Calculated properties

formula, space group, functional, modulus of elasticity in shear [GPa], elastic modulus (E) [GPa], Poisson ratio, ρ [g/cm^3], K [GPa], Ranganathan–Ostoja-Starzewski anisotropy index
CaRhPN, P4/nmm, DFT (r2SCAN), 77.3, 197, 0.27, 5.24, 143, 0.40